Calculated properties

PET-OMAD-S (machine-learned potential) run on Cu6GaGe in #25 finished: excess enthalpy over a mechanical mixture of Pmmn Cu3Ge and Pmmn Cu3Ga = -2.376 meV per atom
r²SCAN run on Cu12GaGe3 in #42 (remark: doubtful) finished: excess enthalpy over a mechanical mixture of Pmmn Cu3Ge and Pmmn Cu3Ga = 1.313 meV per atom